According to transition-state theory on HSE06-D3(BJ)//r²SCAN+rVV10, the reaction [C6H4N3]* + Ru(EtCp)2 → EtCp* + [C6H4N3]Ru(EtCp) (Ru(EtCp)2 = bis(ethylcyclopentadienyl)ruthenium) at a full inhibitor layer of benzotriazole (bound by benzotriazole + OH* → C6H4N3* + H2O; 2.1 per nm²), less one molecule per cell, on amorphous SiO2 film surface with an areal OH density of 4.1/nm² (1.45 nm² cell, gas at 10 Pa) (remark: not checked against measurements; from a constrained structure, not a true saddle; one patch of a glass that a learned potential made; the reference layer relaxed to a lower form; the separated products may be too high; the slab has a lower form; with estimated vibrations) has a log10(net TOF / s⁻¹) at 150 °C, without competing reactions of -29.6, a log10(net TOF / s⁻¹) at 250 °C, without competing reactions of -23.3 and a log10(net TOF / s⁻¹) at 350 °C, without competing reactions of -19.0.